Simulation summary

| Compound | System | Theory | Remark | Isotropic ¹⁷O hyperfine coupling [MHz] | Principal ¹⁷O hyperfine value (smallest in size) [MHz] | Principal ¹⁷O hyperfine value (middle in size) [MHz] | Principal ¹⁷O hyperfine value (largest in size) [MHz] |
|---|---|---|---|---|---|---|---|
| a-InGaZnO4 at a low density of 5.24 g/cm³ | O atom (neighbours Zn at 1.95 Å (which has 4 O), Zn at 1.97 Å (4 O), In at 2.12 Å (6 O), In at 2.37 Å (6 O); 2.49 Å from the defect) at interstitial H (charge 0; as H on metal; nearest metals Zn at 1.8 Å, In at 2.4 Å, Zn at 2.6 Å, In at 2.7 Å and Zn at 2.8 Å) | HSE06 on r²SCAN geometries | a learned potential made the glass; the structure isn't a minimum in HSE06; this form is never the stable one in HSE06 | -31.1 | -14.3 | -14.5 | -64.4 |